Calculations on Cd3ClI2Sb in Pm, monoclinic with DFT-HSE06 yield an assured HSE06 conduction-band complexity factor of 1, an assured conduction-band density of states effective mass at the HSE06 level of 0.20 mₑ, a minimum vertical separation between the two lowest conduction bands near the CBM (HSE06, up to 5 eV) of 0.52 eV and a larger of the average electron and hole effective masses in HSE06 of 0.369 mₑ.
Calculations on InSb3Se6 in P21/m with DFT-HSE06 yield a calculated smallest valence-to-conduction band separation at the same k-point of 0.64 eV.